Computed values

## orthorhombic Al4Cu3W [Cmmm]
MACE-MPA-0 (machine-learned potential) results
atomic volume: 13.6 Å^3/atom

## CaMgAu2In2 [P-3m1]
GGA-PBEsol results
atomic volume: 21.7 Å^3/atom

## In4NPAs2 [P3m1], +1.5% biaxial strain in the (10-10) plane
GGA-PBEsol results
atomic volume: 24.4 Å^3/atom

## Cr2ZnB [P63/mmc]
GGA-PBEsol results
atomic volume: 11.1 Å^3/atom